We ran HSE06 on an O vacancy with added 2 H near the interface of nitrided SiO2 on the polar faces of 4H-SiC (0.9 Å into the amorphous SiO2 from interface 1, the Si face, (0001), of 4H-SiC against nitrided SiO2) (remark: one site in one model; this method missed its lab check) and found that its defect level (+2/0) above E_V of 4H-SiC is 0.62 eV.